InAl3P3As in Pmm2; DFT-HSE06; calculated max. energy gap near EF 2.057 eV; calculated energy of the lowest unoccupied state relative to the highest occupied state 2.057 eV
VRuCoGa in P4mm, (110) surface, 4.2 Å film; rev-vdW-DF2; D(E) averaged from about 0.2 eV below to about 0.2 eV above EF 0.977 states/eV per atom; maximum site-projected spin moment 0.000 Bohr magnetons
mullite-type Bi2Al4O9; LAK (remark: doubtful: it includes the strain energy of another functional's geometry); enthalpy of formation -2.73 eV/atom
La8Si5As in I-4, neutral La vacancy (site 2 of 2), 28-atom cell; DFT-r2SCAN (remark: doubtful: the average over energy may be far from the value at the Fermi level itself, and can even change the other way); D(E) averaged from about 0.4 eV below to about 0.4 eV above EF 0.532 states/eV per atom
L10 NiMn in P4/mmm; r2SCAN+rVV10; D(E) averaged from about 0.4 eV below to about 0.4 eV above EF 0.501 states/eV per atom; spin polarization near the Fermi level -38.47 %; maximum site-projected spin moment 3.845 Bohr magnetons; element-resolved orbital moment for the most magnetic element 0.007 Bohr magnetons
chalcopyrite AgGaSe2, Fe_Ga center, 25% Fe substitution; MN12-SX; calculated max. energy gap near EF 1.372 eV; calculated energy of the lowest unoccupied state relative to the highest occupied state 1.372 eV; total spin moment ms of the cell 5 Bohr magnetons; maximum site-projected spin moment 3.803 Bohr magnetons [lab value: undoped AgGaSe2 (chalcopyrite, I-42d): band gap 1.8 eV (298 K)]
Ruddlesden–Popper Sr3Ti2O7 in I4/mmm, Ga_Ti center, sublattice concentration 1/8; DFT-HSE06 (remark: doubtful); total spin moment ms of the cell 1 Bohr magnetons
HfV2B6 in P6/mmm, (10-10)-oriented surface, 9.1 Å thick; SevenNet-l3i5 (machine-learned potential); surface energy σ 2.82 J/m2
RbYbO2 in R-3m, N_O center, sublattice concentration 1/14; MVS; D(E) averaged from about 0.4 eV below to about 0.4 eV above EF 0.293 states/eV per atom
LaCoSb2 in P4/nmm, (100)-oriented surface, 10.9 Å thick; HISS; calculated band gap 0.00 eV
Sc3Zn4Si2 in P-62m, (10-10) surface, 22.2 Å film; DFT-r2SCAN; D(E) averaged from about 0.2 eV below to about 0.2 eV above EF 0.339 states/eV per atom
MnFe2Al3 in P4/mmm, (101)-oriented surface, 10.8 Å thick; DFT-PBEsol; mean NN distance 2.416 Å; z_max − z_min of the slab's atomic positions 9.768 Å; smallest interatomic separation 2.358 Å